At the DFT-LDA level, Cs2PbCl2Br2 in I4/mmm shows an average electron effective mass of 0.32 m_0.
At the rVV10 level, AlGaSSe₂ in R3m, no. 160 shows an average electron effective mass of 0.14 m_0.
At the r2SCAN meta-GGA level, Al₃As₂Sb in P3m1, no. 156 shows an average electron effective mass of 0.33 m_0.
At the BLYP level, CsKTa₂O₆ in Fm-3m, no. 225 shows an average electron effective mass of 0.40 m_0.